First-principles data

At the HSEsol level, a (11-20)-oriented SrGa5 surface in No. 191 (9.1 Å thick film) shows a workfunction of 3.45 eV.